DFT results

r²SCAN gives the (010) surface plane of monoclinic Cd4HgS3Te2 (Cm, #8) (6.5 Å film) an electron affinity of 3.88 eV.